First-principles data

According to optB88-vdW, zirconium sulfide (ZrS2) (space group P2_1/c, monoclinic) (+1.6% biaxial strain in the (010) plane, other dimensions held) has a calculated VBM–CBM gap of 0.72 eV. When unstrained ZrS2 (P-3m1) is measured, the band gap is 1.82 eV.
According to PBEsol, MnFeCr4S8 (space group F-43m) (-3% uniaxial strain along [110], other dimensions held) (remark: not the ground state) has a calculated VBM–CBM gap of 0.00 eV.